At the r2SCAN on r2SCAN+rVV10 geometries level, hexagonal 2H-MoTe₂ (P63/mmc) with Mo sites 4.17% occupied by Sn (5.4×10²⁰ dopants/cm³) (non-SOC calculation, bulk layered phase, ordered array of charge-neutral dopants, undoped lattice constants from r2SCAN+rVV10) (remark: not checked against measurements) shows a projection of the CBM state onto Sn of 0.9 % and a spin splitting at the bottom of the conduction band (E_minority − E_majority) of 0.078 eV.